At the RPBE level, aluminum cluster containing 6 atoms, supported on platinum(111) (most favorable adsorption geometry found, cluster unreacted with the surface) (remark: the same calculation in r2SCAN+rVV10 missed its lab check; a larger cell may hold a lower, longer shape; rests on an intact structure that is metastable against reacting with the surface) shows a dissociation energy into adsorbed 4-atom and 2-atom clusters of -0.38 eV.

According to DD-r2SCAN, the Oᵢ–Si_La pair in hexagonal lanthanum oxide [P3̄m1] (global-minimum configuration found for each charge state) (remark: the supercell may bias an open shell's anisotropy; not checked against measurements) has a lowest of the three principal elastic dipole components, charge +2, Fermi level pinned to the VBM (positive = lattice dilation) of -6.7 eV, a middle principal elastic dipole moment at charge +2, Fermi level at VBM (sign convention: positive expands the crystal) of -1.9 eV and a maximum eigenvalue of the elastic dipole tensor Pij for q = +2 and EF = E_VBM (positive = expansive) of 12.9 eV.

According to scalar-relativistic LDA, a two-atom system of uncharged O and Re in free space (lowest electronic state found, relative to the separated-atom limit) (remark: not checked against measurements; lacks spin-orbit coupling, which matters here) has an E_int at R = 1.4 Å of -4.957 eV and an E_int at R = 1.5 Å of -6.875 eV.

At the r²SCAN level, polar orthorhombic (Pca21) Hf₀.₅Zr₀.₅O₂ with La on 6.25% of the cation sites and compensating vacancies on 1.56% of the O sites (coherently strained (001) film, +1% biaxial, disorder represented by one Hf₁₅Zr₁₅La₂O₆₃ quasirandom cell, single ferroelectric domain, 1-axis long, 3-axis parallel to the fluorite-referenced polarization) (remark: not checked against measurements) shows a piezoelectric charge constant d33,f of a clamped film, perpendicular to the film plane of -5.02 pm/V.